First-principles data

Q: What does RPBE//r2SCAN+rVV10 give for the reaction Ni* + 2 Cl* + 2 PMe3(g) → Ni vacancy + NiCl2(PMe3)2(g) at a top Ni atom (originally bonded to 5 Cl) on NiCl₂(10-14) surface (1.44 nm² cell) (remark: not checked against measurements; another spin state is close in energy; its electronic state is in doubt)?
A: The overall reaction energy per atom removed is -1.03 eV.

Q: What does r2SCAN-D4/SMD//B3LYP-D4 give for the aqueous cleavage of the Ge-O bond of GeF3-OGe(OH)3 (a cluster model of GeO2) by HF (3 further explicit waters, etchant at 1 mol/L, associative path) (remark: this method missed its lab check; in ωB97M-V/SMD it lies below a neighboring minimum, so is no barrier from that side)?
A: The Gibbs energy of the third transition state relative to the separated reactants (H transfer, 25 °C) is -64.3 kJ/mol and the Gibbs energy of the fourth transition state relative to the separated reactants (H transfer, 25 °C) is -56.7 kJ/mol.

Task: estimate the optB88-vdW//rev-vdW-DF2 result for the reaction Ru(C2H5)Cp(CO)2* → Ru(C2H5)Cp(CO)* + CO* on Ru(0001) precovered with 1.9 (Cp) per nm² (1.59 nm² cell) (remark: the same calculation in rev-vdW-DF2 missed its lab check on clean surfaces' barriers).
Answer: activation barrier from the adsorbed reactant 0.02 eV, energy of the transition state relative to the gas-phase reactant -2.69 eV and energy of the transition state less that on the clean surface, both relative to the gas -0.09 eV

Task: estimate the HSE06 on r2SCAN geometries result for a Ga atom (neighbours O at 1.79, 1.86 and 1.90 Å; H at 1.59 Å; nearest metal Ga at 3.05 Å; 1.59 Å from the defect) at an O vacancy holding one H (charge 0; as H on metal; the missing O was bonded to 3 Ga; nearest metals Ga at 1.8 Å, Ga at 2.0 Å, Ga at 2.1 Å, Ga at 3.2 Å and Ga at 3.4 Å) in amorphous oxide of Ga and Zn in the atomic ratio 5:1 (remark: a learned potential made the glass; it may ionize in a larger cell; this form is never the stable one in HSE06).
Answer: net s spin on the atom (in its PAW sphere) 0.006 electrons, net p spin on the atom (in its PAW sphere) 0.010 electrons and net d spin on the atom (in its PAW sphere) 0.006 electrons

Q: What does DD-PBE0 on HSE06 geometries give for a B atom occupying a C lattice site paired with a B atom occupying a Si lattice site in 4H-carborundum (P6₃mc, hexagonal) (4H polytype, charge -1, spin 1/2, on the hexagonal site of Si and the quasi-cubic site of C, about Cs symmetry, nucleus: Si with 4 C at 1.88 to 1.90 Å, 4.65 Å from the atom with the most spin, mean of 2 alike) (remark: the isotropic part lacks core polarization)?
A: The isotropic ²⁹Si hyperfine coupling a is -21.7 MHz and the axial ²⁹Si hyperfine coupling b (A∥ = a + 2b) is -3.90 MHz.

Task: estimate the RPBE result for the asymmetric 101° grain boundary (-1 -2 0)/(0 2 1) in C49 ZrSi2 (remark: not checked against measurements).
Answer: grain boundary energy 0.82 J/m²

Task: estimate the BEEF-vdW on rev-vdW-DF2 geometries result for an ordered monolayer of the phosphonic acid C4H11O3P (R-PO(OH)2 → RPO3H* + ½ H2, R = butyl) on bare Co(0001) substrate (remark: not checked against measurements; a small difference, which magnifies errors).
Answer: reaction energy per added molecule (on going from 3.17 to 3.81 per nm², negative if favourable) -1.1 eV and reaction energy per added molecule (on going from 3.81 to 4.76 per nm², negative if favourable) -1.7 eV

Q: What does HSE06 ΔSCF on r2SCAN geometries give for a metal with a share of the trapped electrons at interstitial H (charge -1; with two electrons trapped on metals) in low-density amorphous InGaZnO₄ (4.75 g/cm³) (remark: not checked against measurements; a learned potential made the glass; without the cell's charged background, about 0.2 eV higher per unit of positive charge; most sites may ionize in a larger cell; some sites include a lasting rearrangement of the glass; most sites are probably less stable than at charge +1)?
A: The core-level Zn 2p binding-energy shift (relative to its element's mean in the defect-free film, mean over 7 sites where that is Zn) is -0.25 eV, the core-level Zn 2p binding-energy shift (relative to its element's mean in the defect-free film, lowest of 7 sites where that is Zn) is -0.57 eV and the core-level Zn 2p binding-energy shift (relative to its element's mean in the defect-free film, highest of 7 sites where that is Zn) is 0.19 eV.